single Pt atom adsorbed on Cu(100) by transition-state theory on r2SCAN+rVV10 (remark: this method missed its lab check on barriers) => hopping rate per path in the easiest direction at 25 °C 1.5e-05 s⁻¹, hopping rate per path in the easiest direction at 100 °C 0.044 s⁻¹, hopping rate per path in the easiest direction at 250 °C 390 s⁻¹, hopping rate per path in the easiest direction at 400 °C 60000 s⁻¹